CoPdGa3 (P3m1) / r²SCAN / ΔH_f -0.33 eV per atom
BaFeTe3 (P-1) / r²SCAN / ΔH_f -0.69 eV per atom
YSc2Ge (P21/c) / r²SCAN / volume 23.7 Å3/atom
MnGa4 (Im-3m) / r²SCAN / ΔH_f -0.14 eV per atom
Pt2NiIn (Cmcm) / r²SCAN / ρ 15.29 g/cm3 / energy relative to competing phases 60 meV atom⁻¹ / cohesive energy 4.95 eV per atom / total DOS at the Fermi energy 0.51 per eV per atom
Na2Mg3Pb2 (Pmma) / r²SCAN / calculated VBM–CBM gap 0.00 eV
YRhZnSi (Pnma), no spin / r²SCAN / ΔH_f -0.81 eV per atom
NiSc2O3(O2) (C2/c) / r2SCAN+U / volume 10.7 Å3/atom
Ce2Cl5F2 (Cmmm) / r2SCAN+U (remark: not an altermagnet) / degree of spin polarisation of a current flowing in the best direction 0.00 % / maximum altermagnetic spin splitting 0.00 eV / mean altermagnetic spin-splitting energy ⟨ΔE⟩ 0.000 eV
Hf3C2N (P-3m1) / r²SCAN / net spin moment 0.00 μB per atom
Ba2FeCrO5 (Imma) / r2SCAN+U / net spin moment 0.00 μB per atom
Lu3Fe2Si3 (Cmcm) / r²SCAN / net spin moment 0.00 μB per atom